Calculated properties

With DFT-r2SCAN, we obtain for amorphous Si90Sr10 oxide (remark: a learned potential made the glass) an E_form of -2.955 eV per atom.
Calculations on amorphous Ge32S45.6Te22.4 with r2SCAN+D3 (remark: a learned potential made the glass) yield an E_form of -0.172 eV per atom.
Calculations on a-Si–La–O (25.8 at.% Si, 9.1 at.% La and 65.2 at.% O) with DFT-r2SCAN (remark: a learned potential made the glass) yield an E_form of -3.131 eV per atom.
With DFT-r2SCAN, we obtain for a-Al–Si–O–N (22.6 at.% Al, 17.7 at.% Si, 40.6 at.% O and 19.1 at.% N) (remark: a learned potential made the glass) an E_form of -2.359 eV per atom.